rhombohedral Bi₂Se₃ (R3̄m, rhombohedral); LDA; magnetic moment: 0.0 μB/atom
La4Re6O19 (I23); r2SCAN; magnetic moment: 0.0 μB/atom
hexagonal Ac₃Pt₅ (P6̄2m, hexagonal); r2SCAN; magnetic moment: 0.0 μB/atom
rhombohedral KLi₆TaO₆ (R3̄m, rhombohedral); r²SCAN+rVV10; magnetic moment: 0.0 μB/atom
monoclinic Nb₂Te (C2/m, monoclinic); r²SCAN+rVV10; magnetic moment: 0.0 μB/atom
orthorhombic ScIrO₃ (Pnma, orthorhombic); r2SCAN; magnetic moment: 0.0 μB/atom
orthorhombic Cr₂C (Pnnm, orthorhombic); r2SCAN; magnetic moment: 0.0 μB/atom
pyrochlore Lu2V2O7 (Fd-3m); r²SCAN+U; magnetic moment: 0.2 μB/atom [experiment: saturation moment per atom = 0.169 μB (pyrochlore, 4.2 K)]
α-SnSe (Pnma); vdW-DF3-opt2; magnetic moment: 0.0 μB/atom
orthorhombic Cs₂HfS₃ (Cmcm, orthorhombic); r2SCAN; magnetic moment: 0.0 μB/atom
CsCl-type MnRh; r2SCAN (remark: the magnetic order is undecided); magnetic moment: 0.0 μB/atom
monoclinic Hf₃TaN₂ (P2₁/m, monoclinic); r2SCAN; magnetic moment: 0.0 μB/atom
rhombohedral Ti₂CO (R3̄m, rhombohedral); r2SCAN; magnetic moment: 0.0 μB/atom
CdSiN2 (Pna21); r²SCAN+rVV10; magnetic moment: 0.0 μB/atom
ZrTi4N6 (Cmcm); r2SCAN; magnetic moment: 0.0 μB/atom
15R-ZnS; HSE06; magnetic moment: 0.0 μB/atom
orthorhombic NaRh₂O₄ (Pnma, orthorhombic); PBEsol; magnetic moment: 0.0 μB/atom
rock-salt CaTe; HSE06; magnetic moment: 0.0 μB/atom
orthorhombic Sc₂GaVO₆ (Ibca, orthorhombic); r²SCAN+U; magnetic moment: 0.0 μB/atom
rhombohedral SrGa₂As₂ (R3̄m, rhombohedral); r²SCAN+rVV10; magnetic moment: 0.0 μB/atom
hexagonal CaPt₅ (P6/mmm, hexagonal); r2SCAN; magnetic moment: 0.0 μB/atom
Lu4BiP3 (I4/mmm); r²SCAN+rVV10; magnetic moment: 0.0 μB/atom
trigonal HfTa₂Te₆ (P3̄1m, trigonal); vdW-DF-cx; magnetic moment: 0.0 μB/atom
monoclinic Tl₂Zn₃F₈ (C2/m, monoclinic); r²SCAN+rVV10; magnetic moment: 0.0 μB/atom